Calculated properties

We ran DFT-r2SCAN on ScZn deposited on 3C-SiC(110) and found that its γ_int is 1.54 J m-2.